Q: What does GGA-PBEsol give for Zr substituting for Ta (site 1 of 3) in TaMoC2 (P3) (1 in 9)?
A: The density of states within about 0.4 eV of the Fermi level is 0.319 states/eV per atom.

Q: What does HISS give for Zn_Sn[0] in Sn₂Zn₃CuPt (P6₃/mmc) (supercell size: 42 atoms)?
A: The density of states within about 0.4 eV of the Fermi level is 0.203 states/eV per atom.

Task: estimate the r²SCAN result for v_Cu[0] (site 2 of 2) in Ga₆Cu₆Y (C2/m) (supercell size: 26 atoms).
Answer: density of states within about 0.4 eV of the Fermi level 0.266 states/eV per atom

Q: What does HSE06 give for Baᵢ[0] in Sr₇Ba₂ (P-3m1) (supercell size: 36 atoms)?
A: The density of states within about 0.4 eV of the Fermi level is 1.206 states/eV per atom.

Q: What does OFR2 give for Y₄CSeS (Imma)?
A: The density of states within about 0.4 eV of the Fermi level is 0.541 states/eV per atom.

Q: What does HSE06 give for W_Ta[0] in W₄Ta (I4/m) (supercell size: 25 atoms)?
A: The density of states within about 0.4 eV of the Fermi level is 0.285 states/eV per atom.

Task: estimate the vdW-DF2 result for TaZrHf₂Se₈ (Pm).
Answer: density of states within about 0.4 eV of the Fermi level 0.316 states/eV per atom

Q: What does HSE06 give for Ir2CoNiAl4 (P4/mmm)?
A: The density of states within about 0.4 eV of the Fermi level is 0.203 states/eV per atom, the spin polarisation near the Fermi level is 28.05 % and the largest spin moment on one atom is 1.404 μB.

Q: What does HSE06 give for v_Cu[0] (site 2 of 4) in Cu₄Pt₅ (P1) (supercell size: 36 atoms)?
A: The density of states within about 0.4 eV of the Fermi level is 0.550 states/eV per atom.

Task: estimate the OFR2 result for v_Se[0] (site 5 of 7) in Pt₃SnSSe₇ (P3m1) (supercell size: 48 atoms).
Answer: density of states within about 0.4 eV of the Fermi level 0.217 states/eV per atom

Q: What does HISS give for Fe_Al in Al₂Pd (Fm-3m) (sublattice concentration 1/16)?
A: The density of states within about 0.4 eV of the Fermi level is 0.329 states/eV per atom, the spin polarisation near the Fermi level is 0.10 %, the net spin moment of the cell is 3.154 μB and the largest spin moment on one atom is 3.225 μB.

Q: What does LDA give for Ge_Pt (next to 10 Pt and 2 V) in Pt₈V (I4/mmm) (sublattice concentration 1/24)?
A: The density of states within about 0.4 eV of the Fermi level is 0.940 states/eV per atom.

Q: What does r²SCAN give for Fe_Co in Ni₂PtCo (I4/mmm) (sublattice concentration 1/8)?
A: The density of states within about 0.4 eV of the Fermi level is 0.953 states/eV per atom, the spin polarisation near the Fermi level is -70.84 %, the net spin moment of the cell is 33.36 μB and the largest spin moment on one atom is 3.271 μB.

Q: What does OFR2 give for Al_Sn in SnRh₂Y (I4/mmm) (sublattice concentration 1/8)?
A: The density of states within about 0.4 eV of the Fermi level is 0.443 states/eV per atom.

Task: estimate the SCAN+rVV10 result for In_Hf[0] in In₅Co₂Zr₂Hf₂ (P2/m) (supercell size: 33 atoms).
Answer: density of states within about 0.4 eV of the Fermi level 0.481 states/eV per atom

Q: What does r²SCAN give for NbW4S10 (Cm)?
A: The density of states within about 0.4 eV of the Fermi level is 0.222 states/eV per atom.

Task: estimate the GGA-PBEsol result for Zr₅Se₃S (Cm).
Answer: density of states within about 0.4 eV of the Fermi level 0.643 states/eV per atom and energy of mixing from Zr5Se4 and Zr5S4 in the I4/m structure 1.281 meV/atom

Task: estimate the r²SCAN+rVV10 result for In substituting for Zr in ZrTiTe4 (P2/m) (1 in 4).
Answer: density of states within about 0.4 eV of the Fermi level 0.360 states/eV per atom

Q: What does LDA give for Cr₄V₃ (R-3)?
A: The density of states within about 0.4 eV of the Fermi level is 0.853 states/eV per atom.

Task: estimate the GGA-PBEsol result for Gd substituting for Y in YCu2O4 (I41/a) (1 in 4).
Answer: density of states within about 0.4 eV of the Fermi level 0.394 states/eV per atom, spin polarisation near the Fermi level 23.97 %, net spin moment of the cell 10.45 μB and largest spin moment on one atom 6.896 μB

Q: What does r²SCAN give for v_Nb[0] (4-fold site) in Nb₅BaO₈ (P4/m) (supercell size: 28 atoms)?
A: The density of states within about 0.4 eV of the Fermi level is 0.244 states/eV per atom.

Q: What does SCAN+rVV10 give for Ir_Pt in Al₆Cu₂NiPt (Cm) (sublattice concentration 1/4)?
A: The density of states within about 0.4 eV of the Fermi level is 0.215 states/eV per atom.

Q: What does GGA-PBEsol give for Sb substituting for Sn in IrSn2 (Fm-3m) (1 in 16)?
A: The density of states within about 0.4 eV of the Fermi level is 0.428 states/eV per atom.

Task: estimate the SOGGA result for v_Pt[0] (site 2 of 4) in CuPt₇Ca₂P₃ (I-4m2) (supercell size: 26 atoms).
Answer: density of states within about 0.4 eV of the Fermi level 0.465 states/eV per atom

Task: estimate the LDA result for Nb substituting for Al in TaCo2Al (Fm-3m) (1 in 8).
Answer: density of states within about 0.4 eV of the Fermi level 0.935 states/eV per atom, spin polarisation near the Fermi level -5.01 %, net spin moment of the cell 12.39 μB and largest spin moment on one atom 0.830 μB

Task: estimate the r²SCAN result for Zn substituting for In in CaAu2In (P63/mmc) (1 in 8).
Answer: density of states within about 0.4 eV of the Fermi level 0.377 states/eV per atom

Task: estimate the mBEEF result for v_W[0] in WNbS₃Te (Pm) (supercell size: 36 atoms).
Answer: density of states within about 0.4 eV of the Fermi level 0.452 states/eV per atom

Task: estimate the optB88-vdW result for InPd₇Sb₂As₂ (C2/m).
Answer: density of states within about 0.4 eV of the Fermi level 0.348 states/eV per atom

Q: What does TM give for V4MoCr3 (Pmmm)?
A: The density of states within about 0.4 eV of the Fermi level is 1.006 states/eV per atom.

Q: What does r²SCAN+D3(BJ)-ATM give for Hf₃S₄Te₂ (P3m1)?
A: The density of states within about 0.4 eV of the Fermi level is 0.192 states/eV per atom.

Task: estimate the r²SCAN+rVV10 result for v_Ag[0] (site 3 of 3) in Al₃ZnAg₄Ca₂ (P-4m2) (supercell size: 30 atoms).
Answer: density of states within about 0.4 eV of the Fermi level 0.455 states/eV per atom

Task: estimate the HSE06 result for Va_C[0] (site 2 of 4) in VHf₆C₇ (C2/m) (supercell size: 42 atoms).
Answer: density of states within about 0.4 eV of the Fermi level 0.166 states/eV per atom